{"formula": "monoclinic hafnium dioxide", "sg": "P2_1/c", "case": "Rh(Hf) center", "xc": "r²SCAN", "remark": "the spin is unsure", "local magnetic moment on the Rh atom in charge state +1, within its PAW sphere [Bohr magnetons]": 1.12, "local magnetic moment on the Rh atom in charge state 0, within its PAW sphere [Bohr magnetons]": 0.72}